formula, system, functional, remark, result
"SiOCH model surface of methylated a-SiO2 (2.8 Si-CH3/nm², 1.4 OH/nm²)", "reaction O-H* + MoCl5 → O-MoCl4* + HCl at a full inhibitor layer of bis(dimethylamino)dimethylsilane (bound by SiMe2(NMe2)2 + H* → SiC4H12N* + C2H7N; 0.7 per nm²), supercell area 1.45 nm², p_gas = 10 Pa", transition-state theory on rev-vdW-DF2//r2SCAN+rVV10, "not checked against measurements; its electronic state is in doubt; one patch of a glass that a learned potential made; the adsorbed precursor is ionized, so this holds only at about one per cell; the slab may have a lower form; with estimated vibrations", Arrhenius activation energy of the reaction from the adsorbed state (400 °C) 2.15 eV; log10 of the rate constant of the reaction from the adsorbed state in s⁻¹ (400 °C) -4.3
bare Ru(0001) slab, "reaction C6H17N2Si* + NH3 → SiMe2(NMe2)2 + NH2* at a full inhibitor layer of bis(dimethylamino)dimethylsilane (bound by SiMe2(NMe2)2 → SiC6H17N2* + ½ H2; 1.9 per nm²), supercell area 1.57 nm², p_gas = 10 Pa", transition-state theory on rev-vdW-DF2//r2SCAN+rVV10, r2SCAN+rVV10 missed its lab check on layers' densities and losses; the reference surface relaxed to a lower form, Arrhenius activation energy of the reaction from the adsorbed state (250 °C) 0.94 eV; log10 of the rate constant of the reaction from the adsorbed state in s⁻¹ (250 °C) 4.0; log10 of the reverse rate constant in s⁻¹ (250 °C) 4.7; log10 of the reaction probability per collision (250 °C) -9.4
a-Al2O3 with a surface OH coverage of 7.2 per nm², "reaction OH* + PhPO3H2 → C6H6O3P* + H2O (PhPO3H2 = phenylphosphonic acid), supercell area 1.11 nm², p_gas = 10 Pa", transition-state theory on optB88-vdW//r2SCAN+rVV10, r2SCAN+rVV10 missed its lab check on sticking probabilities; includes a surface proton's move; one patch of a glass that a learned potential made; the slab has a lower form; with estimated vibrations, Arrhenius activation energy of the reaction from the adsorbed state (250 °C) 0.55 eV; log10 of the rate constant of the reaction from the adsorbed state in s⁻¹ (250 °C) 8.9
a-Si3N4 with an areal density of 4.3 per nm² for NH2 and 4.3 per nm² for NH, "reaction [C5H7O2]* + WCl5 → Cl* + [C5H7O2]WCl4 at a full inhibitor layer of acetylacetone (enol) (bound by Hacac + NH2* → C5H7O2* + NH3; 3.4 per nm²), supercell area 1.16 nm², p_gas = 10 Pa", transition-state theory on HSE06-D3(BJ)//r2SCAN+rVV10, "not checked against measurements; a higher saddle may lie on the way; from a constrained structure, not a true saddle; its edge-sharing tetrahedra may be unusually reactive; one patch of a glass that a learned potential made; the slab has a lower form; with estimated vibrations", Arrhenius activation energy of the reaction from the adsorbed state (400 °C) 4.46 eV; log10 of the rate constant of the reaction from the adsorbed state in s⁻¹ (400 °C) -20.1; log10 of the reverse rate constant in s⁻¹ (400 °C) -6.7; log10 of the reaction probability per collision (400 °C) -26.7
"hydroxylated ZrO2(-111) in the monoclinic phase, with 4.5 bridging OH/nm²", "reaction O-H* + MoO2Cl2 → O-MoO2Cl* + HCl at a full inhibitor layer of ethanol (bound by EtOH + OH* → C2H5O* + H2O; 4.5 per nm²), less one molecule per cell,, supercell area 1.33 nm², p_gas = 10 Pa", transition-state theory on HSE06-D3(BJ)//r2SCAN+rVV10, not checked against measurements; a higher saddle may lie on the way; an unconfirmed saddle; with estimated vibrations, Arrhenius activation energy of the reaction from the adsorbed state (400 °C) 0.44 eV; log10 of the rate constant of the reaction from the adsorbed state in s⁻¹ (400 °C) 10.0; log10 of the reaction probability per collision (400 °C) 0.0
a-HfO2 with a surface OH coverage of 6.7 per nm², "reaction Hf(NMe2)4 → HfC8H24N4(H)* (in which the surface's O-H bond parts, with what it took from the surface in brackets; Hf(NMe2)4 = tetrakis(dimethylamido)hafnium) at a full inhibitor layer of methoxytrimethylsilane (bound by SiMe3(OMe) + H* → SiC3H9* + CH4O; 2.5 per nm²), supercell area 1.19 nm², p_gas = 10 Pa", transition-state theory on optB88-vdW//r2SCAN+rVV10, not checked against measurements; an unconfirmed saddle; one patch of a glass that a learned potential made; with estimated vibrations, "Arrhenius activation energy of the reaction from the adsorbed state (250 °C) 0.30 eV; log10 of the rate constant of the reaction from the adsorbed state in s⁻¹ (250 °C) 8.3; log10 of the forward rate per site in s⁻¹, ignoring the reverse reaction (250 °C) 0.9"
"Si(100)-(2×1), with one Cl on each dimer atom", "reaction HfCl4 → HfCl4 (which only trades Cl with the surface, and is left with no bond to it), 1.18 nm² cell, gas at 10 Pa", transition-state theory on rev-vdW-DF2//r2SCAN+rVV10, this method missed its lab check on sticking probabilities, "Arrhenius activation energy of the reaction from the adsorbed state (250 °C) 0.81 eV; log10 of the rate constant of the reaction from the adsorbed state in s⁻¹ (250 °C) 3.5; log10 of the forward rate per site in s⁻¹, ignoring the reverse reaction (250 °C) -6.8"
bare W(110) slab, "reaction Mo(NtBu)2(NMe2)2 → Mo(NtBu)2(NMe2)* + NMe2* (Mo(NtBu)2(NMe2)2 = bis(tert-butylimido)bis(dimethylamido)molybdenum) at a full inhibitor layer of 3-hexyne (bound by hexyne → C6H9* + ½ H2; 3.4 per nm²), supercell area 1.48 nm², p_gas = 10 Pa", transition-state theory on rev-vdW-DF2//r2SCAN+rVV10, not checked against measurements; a higher saddle may lie on the way; its electronic state is in doubt; with estimated vibrations, "Arrhenius activation energy of the reaction from the adsorbed state (250 °C) 3.97 eV; log10 of the rate constant of the reaction from the adsorbed state in s⁻¹ (250 °C) -28.9; log10 of the forward rate per site in s⁻¹, ignoring the reverse reaction (250 °C) -38.7"